ThAsS [P4/nmm]; r²SCAN+rVV10; ΔHf: -1.79 eV per atom